With HSE06-D3//r²SCAN+rVV10, we obtain for EtOH adsorbed on amorphous SiO2 with 4.1 F per nm² (coverage 0.69 per nm², intact) (remark: not checked against measurements; one small patch, and a learned potential made the glass; the surface is metastable, as it has a lower form) an E_ads (negative for stable adsorption) of -0.51 eV.